DFT results

- isolated neutral B–Zn diatomic system, spin-polarized (unrestricted), lowest state found: scalar-relativistic r2SCAN N_α − N_β at R = 0.1 Å 1, N_α − N_β at R = 0.125 Å 1, N_α − N_β at R = 0.15 Å 1, N_α − N_β at R = 0.2 Å 1, N_α − N_β at R = 0.25 Å 1, N_α − N_β at R = 0.3 Å 1
- isolated neutral Cd–Ir diatomic system, spin-polarized (unrestricted), lowest state found: scalar-relativistic Hartree-Fock (remark: unlike r2SCAN's) N_α − N_β at R = 0.45 Å 3, N_α − N_β at R = 1.8 Å 3, N_α − N_β at R = 2 Å 3